First-principles data

Task: estimate the BEEF-vdW result for V_Fe⁰ (site 2 of 2) in angelellite (Fe4As2O11) (34-atom host supercell) (remark: not the ground state).
Answer: net spin moment of the cell 32 μB and largest spin moment on one atom 4.027 μB

Task: estimate the OFR2 result for the (10-10) face of NbTi2C3 (P-3m1) (film 10.7 angstroms in thickness) (remark: doubtful: it includes the strain energy of another functional's geometry).
Answer: surface energy 3.77 J/m²